{"formula": "4H-SiC", "sg": "P63mc", "case": "Al on Si's site next to B on C's site, 4H polytype, charge +1, spin 1/2, on the hexagonal site of Si and the quasi-cubic site of C, about Cs symmetry, nucleus: Si with 3 C at 1.87 to 1.90 Å and 1 B at 1.93 Å, 1.93 Å from the atom with the most spin", "xc": "hybrid DFT (HSE06)", "remark": "this charge is never the stable one; probably depends on the cell's size; the isotropic part lacks core polarization", "smallest-magnitude principal value of the ²⁹Si hyperfine tensor [MHz]": 11.8, "²⁹Si hyperfine parameter A_2 (principal values ordered by magnitude) [MHz]": 12.0, "silicon-29 hyperfine interaction along the principal axis of strongest coupling [MHz]": 13.4}